| formula | symmetry | method | remark | formation enthalpy [eV atom⁻¹] |
|---|---|---|---|---|
| Cs<sub>2</sub>NaAlH<sub>6</sub> | Fm-3m, #225 | DFT (PBEsol) | - | -0.29 |
| Ti<sub>7</sub>TaC<sub>4</sub> | R3m, #160 | DFT-LDA | - | -0.72 |
| Ca<sub>3</sub>Zn<sub>3</sub>BiP<sub>2</sub>H<sub>3</sub> | R3, #146 | PET-OMat-S (machine-learned potential) | - | -0.57 |
| Li<sub>2</sub>Pb<sub>2</sub>S<sub>3</sub> | C2/m, #12 | rVV10 | doubtful: it includes the strain energy of another functional's geometry | -0.98 |
| AuIn4AlTe8 | P-42m | optB88-vdW | - | -0.31 |
| TiAuIn | F-43m | DFT-LDA | - | -0.28 |
| LaMnSi | P4/nmm, #129 | SevenNet-0 (machine-learned potential) | - | -0.52 |
| SrAgF<sub>4</sub> | I4/mcm, #140 | PET-MAD-S 1.6 (machine-learned potential) | - | -2.77 |
| YAgTe2 | P2/m | HSE06 hybrid DFT | doubtful: it includes the strain energy of another functional's geometry | -1.13 |
| CsClF<sub>6</sub> | R-3, #148 | vdW-DF3-opt1 | - | -1.43 |
| Hg<sub>2</sub>Be<sub>3</sub>S<sub>5</sub> | R3m, #160 | r²SCAN+D4 | - | -0.74 |
| In<sub>5</sub>P<sub>2</sub>AsNSb | Cm, #8 | HSE06 hybrid DFT | doubtful: it includes the strain energy of another functional's geometry | -0.12 |
| BeAg2SnSe4 | I-42m | HSE06 hybrid DFT | doubtful: it includes the strain energy of another functional's geometry | -0.45 |
| Pd<sub>5</sub>Sn<sub>7</sub> | I4mm, #107 | r²SCAN+rVV10 | - | -0.41 |
| Ti3SO5 | P31m | rVV10 | - | -2.78 |
| YMn2Ga2C | P4/mmm | MACE-MPA-0 (machine-learned potential) | - | -0.42 |